crystal  case  method  remark  reaction energy of ligand uptake [eV]
β-ZrF4(100) bearing one additional ZrF4 unit  reaction Zr(NMe2)3* + F* + Ga(NMe2)3(g) → Zr(NMe2)4* + GaF(NMe2)2(g) at the added Zr atom (originally bonded to 6 F), 1.54 nm² cell  RPBE//r²SCAN+rVV10  not checked against measurements; a state may be metastable  1.15